First-principles data

Compound	Space group	Method	Result
Mg2FeGa3	Cmcm	r²SCAN	nearest neighbours (Fe–Ga) 2.50 Å; nearest neighbours (Mg–Ga) 2.85 Å
C4H14CoN2O6P2	C2/c	r²SCAN+rVV10	nearest neighbours (N–H) 1.06 Å; nearest neighbours (H–C) 1.09 Å; nearest neighbours (H–P) 1.41 Å; nearest neighbours (P–O) 1.53 Å; nearest neighbours (Co–O) 1.94 Å
Sc4GaAsTe2	P2/m	r²SCAN	nearest neighbours (Sc–Ga) 2.71 Å; nearest neighbours (Sc–As) 2.73 Å; nearest neighbours (Sc–Te) 2.97 Å
YSc2Au4Zn	R-3m	r²SCAN	nearest neighbours (Au–Zn) 2.69 Å; nearest neighbours (Sc–Au) 2.79 Å; nearest neighbours (Y–Au) 3.05 Å